Calculated properties

Within HISS + one-dimensional multiphonon theory with HSE06 coupling, a Pd substitutional on Si in zincblende Si<sub>0.5</sub>Ge<sub>0.5</sub> (F-43m, No. 216) (alloy with ordered site occupancy, spin-only moment 1 μ_B at charge state +1, 0 μ_B at charge state 0) (remark: the same atoms are lower as another defect; the spin is unsure; a lower electronic state was found; the carrier changes its orbital on the way; from an extrapolated curve; near or past the s-wave limit, so it only shows fast capture; such values missed their lab check badly, and real capture can be far faster) is found to have a hole-capture cross section of the 0 charge state at 300 K, direct multiphonon process of 1.4e-14 cm².